Simulation summary

Interstitial Ga in β-Ga2O3 in C2/m (charge +2, spin 1/2, about Cs symmetry, nucleus: O with 3 Ga at 1.85 to 1.98 Å, 2.94 Å from the atom with the most spin, mean of 2 alike) was studied in HSE06 (remark: this charge is never the stable one), where its ¹⁷O principal hyperfine coupling constant (smallest in magnitude) equals -75.1 MHz, its principal component of A(¹⁷O) with the second-largest magnitude equals -75.3 MHz, its oxygen-17 hyperfine interaction tensor eigenvalue farthest from zero equals -115 MHz and its core-polarisation term of the isotropic ¹⁷O HFCC equals 9.54 MHz.